Computed values

TiCl4 adsorbed on bare zinc-blende ZnS(110), coverage 0.82 per nm², intact by rev-vdW-DF2//r2SCAN+rVV10 (remark: the same calculation in r2SCAN+rVV10 missed its lab check) → adsorption energy, defined as E(adsorbate/surface) − E(surface) − E(free adsorbate) -0.61 eV
PH3 adsorbed on a free monolayer of MoS2, coverage 0.72 per nm², intact by RPBE-D3//r2SCAN+rVV10 (remark: not checked against measurements) → adsorption energy, defined as E(adsorbate/surface) − E(surface) − E(free adsorbate) -0.20 eV
HCl on freestanding 1L-MoSe2, coverage 0.66 per nm², intact by r2SCAN+rVV10 (remark: not checked against measurements) → adsorption energy, defined as E(adsorbate/surface) − E(surface) − E(free adsorbate) -0.17 eV
ZrCp2Me2 adsorbed on α-cristobalite SiO2(101) with 4.9 single silanols per nm², coverage 0.61 per nm², intact by HSE06-D3//r2SCAN+rVV10 (remark: the same calculation in r2SCAN+rVV10 missed its lab check) → adsorption energy, defined as E(adsorbate/surface) − E(surface) − E(free adsorbate) -0.94 eV
GaMe3 adsorbed on bare anatase TiO2(101), coverage 0.86 per nm², intact by RPA+rSE@PBEsol//r2SCAN+rVV10 (remark: not checked against measurements) → adsorption energy, defined as E(adsorbate/surface) − E(surface) − E(free adsorbate) -1.35 eV
HCl on NH2/H-terminated AlN(10-10), one NH2 per top Al and one H per top N, coverage 1.08 per nm², intact by rev-vdW-DF2//r2SCAN+rVV10 (remark: not checked against measurements; at best metastable, as a reacted form is lower in r2SCAN+rVV10) → adsorption energy, defined as E(adsorbate/surface) − E(surface) − E(free adsorbate) -0.16 eV
dicobalt hexacarbonyl tert-butylacetylene adsorbed on fluorinated α-Al2O3(0001), with 15.3 bridging F per nm², coverage 0.73 per nm², intact by RPBE-D3//r2SCAN+rVV10 (remark: not checked against measurements) → adsorption energy, defined as E(adsorbate/surface) − E(surface) − E(free adsorbate) -0.71 eV
SiCl4(ads) on surface-fluorinated monoclinic-phase HfO2(-111) with 18.3 F per 100 Å², coverage 0.76 per nm², intact by ωB97M-V//r2SCAN+rVV10 (remark: not checked against measurements; the surface is metastable, as it has a lower form) → adsorption energy, defined as E(adsorbate/surface) − E(surface) − E(free adsorbate) -0.50 eV